Calculated properties

When Ni2GeSi [P21/m] is calculated with PBEsol, the shortest Ge–X distance (X in the first shell) is 2.328 angstrom and the maximum distance from Ge to its first-shell neighbors is 2.772 angstrom.

When InSc2N3 [P-3m1] (+2% [0001] uniaxial strain, lateral dimensions fixed) is calculated with r2SCAN+D3(BJ), the average electron effective mass is 0.53 mₑ.

When ordered Ge0.5Si2.5N4 [Pm] (-3.6% equibiaxial strain in (001)) is calculated with HSE06@PBE, the theoretical band gap is 5.55 eV.

When Cu6SbAsSe8 [Amm2] (+1.5% biaxial strain parallel to (001), zero out-of-plane strain) is calculated with PET-OMat-S (machine-learned potential), the strain energy is 4.079 meV/atom and the average of the two in-plane principal stresses (tension taken as positive) is 1.860 GPa.

We ran PBEsol on Ir4GdMg [F-43m] and found that its formation energy from the elements is -0.50 eV/atom.

We ran PBEsol on ordered Ga0.5Al0.5 [R-3m] (+1.5% equibiaxial strain in (10-10)) and found that its mean atomic volume is 16.9 Å³ per atom.

When Ga6SbAs5 [P3m1] (+3% equibiaxial strain in (11-20)) is calculated with GFN1-xTB (tight binding), the mean atomic volume is 25.9 Å³ per atom.

We ran PBE on SnTi2Pb3O9 [Cm] (+1.5% biaxial strain parallel to (001), zero out-of-plane strain) and found that its average electron effective mass is 0.99 mₑ.

We ran r2SCAN on a sheet of TiZr2S6 (+1.2% uniaxial strain in its plane, at right angles to a shortest lattice vector) and found that its electron affinity is 5.60 eV.

When Al3PAs2 [Imm2] is calculated with PBE+D4 (remark: doubtful), the average electron effective mass is 0.32 mₑ.

When PbSi3C2Ge2 [Cmm2] (at p = 5 GPa) is calculated with GFN1-xTB (tight binding), the mean atomic volume is 16.6 Å³ per atom.

We ran PBE+D3(BJ) on SnSTe [P3m1] (+3% axial strain in the [0001] direction) and found that its electronic density of states near the Fermi level (within about 0.4 eV) is 0.397 states/eV per atom, its strain energy is 1.540 meV/atom and its axial stress under uniaxial loading (tensile positive) is 0.642 GPa.